crystal & space group & case & theory & remark & result \\
\hline
thermal ALD of IrAl on Al/Ir-terminated IrAl(110) from Ir(acac)(CO)2, then Al(CH3CH(CH2)CH3)3 & - & doses: 10 Pa for 2 s then 100 Pa for 10 s, with 5 s purges, acac: acetylacetonate & a mean-field microkinetic model on RPBE//rev-vdW-DF2 (worse than guessing on published processes) & this model missed its lab check; growth from the precursor alone may be false; the model has no sink for the precursor's carbon, so any that stays limits growth; no growth of IrAl, with solid C favoured; that may be false, as this functional puts deposition too far uphill & net number of Al atoms deposited per unit area per cycle at 300 °C 0.00 atoms/nm²; net number of Ir atoms deposited per unit area per cycle at 300 °C 0.00 atoms/nm² \\
O vacancy complexed with NH near the o-Hf₀.₅Zr₀.₅O₂(100)/a-Al₂O₃ heterointerface & - & at a depth of 0.0 Å in amorphous Al₂O₃ from interface 1 & DFT (r2SCAN) & one site in one model; a lower structure may be missing; not checked against measurements & passivation reaction energy (negative if exothermic) exchanging atoms with N2 molecules and H2 molecules (Fermi level at mid-gap of orthorhombic Hf0.5Zr0.5O2) -0.56 eV; passivation reaction energy (negative if exothermic) from NH3, releasing H2 (Fermi level at mid-gap of orthorhombic Hf0.5Zr0.5O2) 0.43 eV \\
diamond(111), with one H on each top C atom, after adsorbing 18.3 O per nm² & - & removal of one surface atom as C(g), 0.88 nm² cell & r2SCAN+rVV10 & not checked against measurements; an upper bound & minimum removal energy over the sites sampled, any ligands coming from the surface 12.23 eV \\
gaseous RuMe2 & - & name: dimethylruthenium & binary-encounter-Bethe (BEB) theory on G0W0 levels//ωB97X-D3(BJ) & not checked against measurements & total ionization cross section at an incident electron energy of 8 eV 0.0964 Å²; total ionization cross section at an incident electron energy of 10 eV 0.894 Å²; total ionization cross section at an incident electron energy of 12 eV 2.10 Å²; total ionization cross section at an incident electron energy of 15 eV 4.14 Å²; total ionization cross section at an incident electron energy of 20 eV 7.45 Å²; total ionization cross section at an incident electron energy of 30 eV 11.6 Å² \\
WCl6 adsorbed on Si-terminated tetragonal WSi2(112) precovered with 4.8 I per nm² & - & 1.24 nm² cell & rev-vdW-DF2 & the layer rearranges into a higher form than its reference, and a lower one may exist & net charge of the adsorbed species by Bader analysis -0.39 e; adsorbate-induced work function change 0.48 eV; highest-frequency harmonic mode of the adsorbate 375 cm-1 \\
Ta(CH₃)₃Cl–Cl bond-breaking step Ta(CH₃)₃Cl₂* → Ta(CH₃)₃Cl* + Cl* on Si-terminated TaSi₂(101̄2) with 6.5 CH₃ nm⁻² preadsorbed & - & A = 1.53 nm² & optB88-vdW//rev-vdW-DF2 & the same calculation in rev-vdW-DF2 missed its lab check on clean surfaces' barriers; the saddle has no imaginary mode on a rigid slab; the surface itself rearranges; the layer rearranges into a higher form than its reference, and a lower one may exist; it binds differently on the clean surface & transition-state destabilization relative to the clean surface, both energies referenced to the gas (positive = less stable) 2.15 eV \\
amorphous ternary oxide containing gallium and zinc in a mole ratio of 1 to 5 & - & Zn atom (bonded to 4 O; 3.75 Å from the defect) at interstitial H (charge -1; as a hydroxyl; nearest metals Zn at 2.3 Å, Zn at 2.3 Å, Zn at 2.4 Å, Zn at 2.4 Å and Zn at 2.5 Å) & DFT (r2SCAN) & such values missed their lab check; a learned potential made the glass; it may ionize in a larger cell; metals trap two of the electrons, and in HSE06 such forms are almost never as stable as charge +1; includes a lasting rearrangement of the glass; the sign means little, as η is near 1 & zinc-67 quadrupolar coupling C_Q 8.9 MHz; asymmetry parameter η of the electric field gradient tensor 0.96 \\
oxidation of the Si–Si bond in the silicon cluster model Si(SiH₃)(OH)₂-SiH₃ by HO₂⁻ in aqueous solution & - & 1 M etchant, +2 explicit H2O, multi-step oxidation & LC-ωPBE-D3(BJ)/SMD//B3LYP-D4 & this method missed its lab check & activation free energy at 25 °C (largest rise from the reactants or any earlier minimum) 36.7 kJ/mol; per-bond log10 TST rate (rate in s⁻¹) for 1 M etchant at T = 25 °C 6.4 \\
α-cristobalite SiO2(101) with 2.4 OSiMe3 and 2.4 OH per nm² & - & etch step (*O)Si(CH3)3 + HF(g) + H2O(g) → (*O)SiF(CH3)2 + CH4(g) + H2O(g) (HF replacing CH3, with H2O as the proton's relay), 1.63 nm² cell & transition-state theory on rev-vdW-DF2//r2SCAN+rVV10 & r2SCAN+rVV10 missed its lab check on barriers; a higher saddle may lie on the way & lg(k/s⁻¹) at 25 °C, reactant already adsorbed -28.2; lg(k/s⁻¹) at 250 °C, reactant already adsorbed -11.0; lg(k/s⁻¹) at 600 °C, reactant already adsorbed -1.7 \\
reaction Mo(C6H6)2* → Mo(cyclo[CCHCHCHCHCH])(C6H6)* + H* on Si-terminated tetragonal MoSi2(112) precovered with 4.8 I per nm² & - & A = 1.65 nm² & r2SCAN+rVV10//rev-vdW-DF2 & the same calculation in rev-vdW-DF2 missed its lab check on clean surfaces' barriers; includes a transfer of charge that depends on the cell, and is probably overstated; the surface itself rearranges; the layer rearranges into a higher form than its reference, and a lower one may exist; only an estimate, as no saddle converged & activation barrier relative to the adsorbed reactant 1.24 eV \\
SiCl₃NH₂ + NH₃ → SiCl₂(NH₂)₂ + HCl (gas-phase protonolysis) & - & - & ωB97M-V//ωB97X-D3(BJ) & this method missed its lab check on activation energies & enthalpic barrier at 298 K from infinitely separated reactants along the singlet reaction path 31.0 kJ/mol \\
aqueous reaction of water with the AlN model cluster Al(OH)₂(H₂O)-NH₂ that breaks the Al–N bond & - & hydrolyzed in pure water, 3 more waters included explicitly & ωB97M-V/SMD//B3LYP-D4 & this method missed its lab check; includes the metal's uptake of water; the metal may hold too few waters & Gibbs free energy of the reactant complex relative to the separated reactants at 25 °C 7.8 kJ/mol; ΔG‡ (Al–N cleavage, 25 °C, vs. separated reactants) 34.3 kJ/mol; product-complex free energy at 25 °C, referenced to the free reactants -7.4 kJ/mol \\
amorphous InGaZnO₄ with 6.9 OH/nm² & - & band of the Si-O stretch of O bonded to Ga and Si (mixed with the Ga-O stretch of O bonded to Ga and Si; one mode per cell) at the reacting site before the step O-H* + O-SiH2(NHtBu)* → (O)2SiH2* + tBuNH2 (earlier: SiH2(NHtBu)2 binds at O-H and loses NHtBu as tBuNH2), simulation cell of 1.2 nm² & rev-vdW-DF2 & such values missed their lab check in r2SCAN+rVV10; one small patch, and a learned potential made the glass & wave number (harmonic) 939 cm-1 \\
rutile TiO2 & P42/mnm & Cu on Ti's site, net spin 5 μB at charge +2 and 4 μB at charge +1, in a metastable form at charge +1 & HISS & the same atoms are lower as another defect; depends on the cell's size; such values missed their lab check & effective harmonic phonon energy of the q = +2 potential energy curve in the +2/+1 configuration coordinate diagram 34 meV; Franck–Condon shift d_FC in charge state +1, from the geometry of charge state +2 1.25 eV; Huang–Rhys factor S for relaxation in charge state +1 from the geometry of charge state +2 30; effective harmonic phonon energy of the q = +1 potential energy curve in the +2/+1 configuration coordinate diagram 36 meV; emission FWHM at 0 K for electron capture in charge state +2 0.51 eV \\
amorphous indium gallium zinc oxide with an atomic ratio of In:Ga:Zn = 1:3:2 & - & O vacancy holding one H (charge 0; as H on metal; the missing O was bonded to 2 Ga and 1 Zn; nearest metals Ga at 2.0 Å, Zn at 2.0 Å, Ga at 2.1 Å, Ga at 3.4 Å and Zn at 3.9 Å) & hybrid DFT (HSE06) & not checked against measurements; a learned potential made the glass & energy relative to the average of the states with one more and one fewer electron (positive means this form is never stable) 0.49 eV \\
La diffusion in bulk fcc Rh & - & - & DFT (r2SCAN) & this method missed its lab check & La_Rh–V_Rh pair migration barrier 2.06 eV \\
H interstitial near the interface between Al₂O₃ and As-terminated GaAs(001) & - & 4.4 Å into the amorphous Al2O3 from interface 1, the upper As-terminated (001) face of GaAs against Al2O3, bonded to 1 O at charge +1, bonded to 1 Al at charge -1, Fermi level at the VBM of GaAs, against H2 molecules & hybrid DFT (HSE06) & one site in one model; its depth differs with its charge; not checked against measurements & formation energy of the -1 charge state 0.61 eV \\
gaseous AlF2Cl & - & name: chlorodifluoroaluminium & binary-encounter-Bethe (BEB) theory on G0W0 levels//ωB97X-D3(BJ) & not checked against measurements & total ionization cross section at an incident electron energy of 15 eV 0.335 Å²; total ionization cross section at an incident electron energy of 20 eV 1.83 Å²; total ionization cross section at an incident electron energy of 30 eV 4.33 Å²; total ionization cross section at an incident electron energy of 50 eV 6.67 Å²; total ionization cross section at an incident electron energy of 70 eV 7.41 Å²; total ionization cross section at an incident electron energy of 100 eV 7.51 Å² \\
cassiterite (tin dioxide) & - & C_O center, q = -1, 1 unpaired spin & hybrid DFT (HSE06) & - & minimum carbon–tin separation r_min 2.06 Å; C–Sn stretching force constant for the nearest Sn atom 15.5 eV/Å²; carbon–tin separation for the 2nd to 3rd closest neighbouring tin atoms 2.07 Å; C–Sn stretching force constant for the 2nd to 3rd nearest Sn atoms 14.1 eV/Å²; minimum carbon–oxygen separation r_min 2.73 Å; C–O stretching force constant for the nearest O atom 4.2 eV/Å² \\
amorphous ternary oxide containing gallium and zinc in a mole ratio of 1 to 2 & - & Zn atom (neighbours O at 1.93, 2.18 and 2.36 Å; H at 1.53 Å; nearest metal Zn at 2.83 Å; 1.53 Å from the defect) at an O vacancy holding two H (charge 0; as two H on metals; the missing O was bonded to 1 Ga and 3 Zn; nearest metals Ga at 1.8 Å, Zn at 2.1 Å, Zn at 2.2 Å, Zn at 3.1 Å and Zn at 3.2 Å) & LAK ΔSCF on r2SCAN geometries & not checked against measurements; a learned potential made the glass; includes a lasting rearrangement of the glass & E_B(Zn 2p) − ⟨E_B(Zn 2p, defect-free film)⟩ 0.67 eV \\
zinc-blende gallium arsenide & - & Bi_Ga center, spin state with total moment 0 μB for defect charge +2 and 1 μB for defect charge +1 & hybrid DFT (HSE06) & such values missed their lab check & Franck–Condon shift d_FC in charge state +2, from the geometry of charge state +1 0.13 eV; Huang–Rhys factor S for relaxation in charge state +2 from the geometry of charge state +1 5.9; effective harmonic phonon energy of the q = +2 potential energy curve in the +2/+1 configuration coordinate diagram 20 meV; Franck–Condon shift d_FC in charge state +1, from the geometry of charge state +2 0.13 eV; Huang–Rhys factor S for relaxation in charge state +1 from the geometry of charge state +2 6.1; effective harmonic phonon energy of the q = +1 potential energy curve in the +2/+1 configuration coordinate diagram 21 meV \\
second intermediate in the aqueous cleavage of the Si-O bond of Si(OH)3-OH by HF with H3PO4 & - & 3 further explicit waters, etchant at 1 mol/L, its parts already together, associative path; at this point: adduct & B3LYP-D4/C-PCM & - & length of the Si–O bond to the leaving group 1.674 Å; angle subtended at the central atom by the added group and the leaving group 93 ° \\
second reaction intermediate of Si-O bond breaking in the wet etching of SiO₂ by aqueous HF₂⁻ (cluster model Si(OH)₂F-OSiH₃) & - & 6 further explicit waters, etchant at 1 mol/L, associative path; at this point: adduct & B3LYP-D4/C-PCM & - & length of the Si–O bond to the leaving group 1.944 Å \\
shorted parallel-plate capacitor made of (0001)-oriented WZ Al₀.₆₇Sc₀.₃₃N and (111)-oriented, titanium-terminated TiN electrodes & - & 8 cation planes thick, ordered alloy with zigzag chains of the rarer cation, rock-salt TiN strained to fit the film, abrupt single-domain model, with Al in place of all the outermost cations at its top interface, polarized toward the top interface & r2SCAN+rVV10 & not checked against measurements; the electrode is strained by up to 5.6% & top-interface n-type SBH change from its stoichiometric value -0.07 eV \\